First-principles data

Crystal & Symmetry & Theory & Result \\
\hline
Ta$_{2}$CrFeRu$_{2}$ & C2/m, No. 12 & PBEsol & mean Fe–neighbor distance (12 nearest neighbors) 2.674 Å; mean Ru–neighbor distance (12 nearest neighbors) 2.676 Å \\
Mn$_{2}$FeSn & Cmcm, No. 63 & PBEsol & mean Fe–neighbor distance (12 nearest neighbors) 2.634 Å \\
FeCoNi$_{6}$ & Cmcm, No. 63 & r2SCAN & mean Fe–neighbor distance (12 nearest neighbors) 2.480 Å \\
Fe3Ir3Co8 & Cmmm & r2SCAN & mean Fe–neighbor distance (12 nearest neighbors) 2.616 Å \\
Fe$_{3}$Co$_{2}$Pt$_{4}$ & C2/m, No. 12 & r2SCAN & mean Fe–neighbor distance (12 nearest neighbors) 2.669 Å \\
MnCoFe$_{2}$Pt$_{4}$Pd$_{2}$Ni$_{2}$ & Pm, No. 6 & PBEsol & mean Fe–neighbor distance (12 nearest neighbors) 2.625 Å; mean Pt–neighbor distance (12 nearest neighbors) 2.671 Å \\
Ni$_{3}$Fe$_{4}$Cu & Cmmm, No. 65 & PBEsol & mean Fe–neighbor distance (12 nearest neighbors) 2.489 Å \\